Computed values

formula & case & theory & remark & a$_{iso}$ (75As, atom with the most spin, q = +1) [MHz] \\
\hline
regular As-As bond with added H and F near the interface of Al2O3 on As-terminated In0.5Ga0.5As(001) & depth 1.2 Å in the In$_{0.5}$Ga$_{0.5}$As, upper As-terminated (001) face against Al$_2$O$_3$, interface 1 & HSE06 hybrid DFT & one site in one model; this method missed its lab check & 166.6 \\